crystal, symmetry, system, theory, minimum Al–Al nearest-neighbor distance [Å], smallest separation between any aluminum atom and its nearest silicon neighbour [Å], smallest separation between any aluminum atom and its nearest ruthenium neighbour [Å], minimum Si–Si nearest-neighbor distance [Å], smallest separation between any silicon atom and its nearest ruthenium neighbour [Å], minimum Ru–Ru nearest-neighbor distance [Å]
RuAl, Pm-3m, "randomly placed Si atoms on Al sites, 25.0 per 100 lattice sites, or 50% of the Al sites", DFT-PBEsol, 2.86, 2.87, 2.49, 2.92, 2.44, 2.76